crystal & space group & system & functional & result \\
\hline
Pb2SnTiO6 & Amm2 & +0.5% biaxial strain in the (001) plane & PBEsol & lattice constant a 4.015 Å; lattice constant b 8.006 Å; lattice constant c 8.174 Å; density 8.557 g/cm³; mean distance to the nearest neighbour 2.048 Å; shortest distance from Ti to its first shell of neighbours 1.794 Å \\
Ge5Si5Sn2 & P1 & - & r²SCAN & volume 23 Å³ per atom \\
ZrNb5N6 & R32 & - & PET-OMat-S (machine-learned potential) & volume 11 Å³ per atom \\
SnGe3 & P3m1 & - & PW91 & density of states within about 0.2 eV of the Fermi level 0.088 states/eV per atom \\
GeN4Si2 & P21/m & -3% biaxial strain in the (001) plane & PBE+D3(BJ) & calculated smallest direct gap 3.748 eV \\
ordered Sn0.2Si0.3Ge0.5 & I-4m2 & +1.5% biaxial strain in the (100) plane & WC & calculated band gap 0.0 eV \\
MgNi6P4 & P-6m2 & - & PBE & volume 12 Å³ per atom \\
Au2ClSb & R3m & - & PBEsol+D4 & formation energy 0.1 eV per atom \\